Calculations on the SiH3Cl* → SiH2Cl* + H* step on Si-terminated NiSi2(111) at a CH2CHCH2 precoverage of 5.2 nm⁻² (in-plane cell area 1.15 nm²) with r²SCAN+rVV10//rev-vdW-DF2 (remark: not checked against measurements; the surface itself rearranges; the layer has a lower arrangement that the search missed; the search may have missed a lower arrangement of the layer) yield a reaction energy at infinite separation of the adsorbed species of -1.01 eV.

With r²SCAN ΔSCF on r²SCAN+rVV10 geometries, we obtain for an O atom (in C9H21O3Ti; bonded to C and Ti; accepting an H bond from O; one of 3 alike) of the adsorbed product of the step O-H* + Ti(OiPr)4 → O-Ti(OiPr)3* + iPrOH on hydroxyl-covered (0001) face of alpha-Al2O3 bearing 15.3 bridged OH groups per square nanometre (adsorbate coverage of 0.73 per nm²) (remark: not checked against measurements; the product may have lower forms) an O 1s core-level shift (CLS) vs. O bonded to C and Ti in gas-phase Ti(OiPr)4 of -1.45 eV and an initial-state part of the O 1s shift (relative to O bonded to C and Ti in gaseous Ti(OiPr)4) of -0.67 eV.

Calculations on the etch step (*Si)(*SiH)2Si(CH3) + H2O(g) → (*Si)(*SiH)Si(CH3)(OH) + *SiH2 (H2O breaking the Si-Si chain bond) on H/Si(110) at a coverage of one H on every top-layer Si atom (simulation cell of 1.25 nm²) with transition-state theory on rev-vdW-DF2//r²SCAN+rVV10 (remark: r2SCAN+rVV10 missed its lab check on barriers) yield a log₁₀ of the barrier-crossing rate (s⁻¹ per free site) from the gas phase at 25 °C and 1 Torr of -34.3, a log₁₀ of the barrier-crossing rate (s⁻¹ per free site) from the gas phase at 250 °C and 1 Torr of -18.8, a log₁₀ of the barrier-crossing rate (s⁻¹ per free site) from the gas phase at 600 °C and 1 Torr of -10.4, a log₁₀ of the surface reaction rate constant k (s⁻¹) from the adsorbed state at 25 °C of -28.4 and a log₁₀ of the surface reaction rate constant k (s⁻¹) from the adsorbed state at 250 °C of -12.1.

With LAK with a full core hole on r²SCAN geometries, we obtain for an O atom (neighbours Zn at 1.93 Å (which has 4 O), Zn at 1.95 Å (4 O), Zn at 1.98 Å (4 O), In at 2.29 Å (6 O)) in amorphous ternary oxide containing indium and zinc in a mole ratio of 1 to 1 (defect-free quenched configuration #5, spectral broadening 1 eV, measured ZnO peak used as the energy calibration standard) (remark: such values missed their lab check; a learned potential made the glass) a X-ray absorption onset E_onset at the O K edge (0.25 Mb criterion) of 531.59 eV, a centroid energy of the O K-edge absorption spectrum between 528 and 548 eV of 538.68 eV, an energy of the 1st of 4 peaks in the oxygen K-edge X-ray absorption spectrum of 534.1 eV, an O K-edge XAS peak position (peak 2 of 4) of 537.0 eV, a hν at O K-edge XAS peak 3 of 4 of 542.2 eV and a location of the 4th of 4 maxima in the O K-edge absorption cross-section of 545.4 eV.